compound & space group & theory & remark & mixing enthalpy with respect to Fm$\bar{3}$m Fr$_{2}$RbBiF$_{6}$ and Fm$\bar{3}$m Fr$_{2}$RbBiH$_{6}$ [meV atom⁻¹] \\
\hline
Fr2RbBiH2F4 & I4/mmm & HSE12 & doubtful: the cell and its end members may not have kept one structure & 31.44 \\
Fr$_{2}$RbBiH$_{5}$F & I4mm, No. 107 & PET-MAD-S 1.6 (machine-learned potential) & doubtful: the cell and its end members may not have kept one structure & -17.09 \\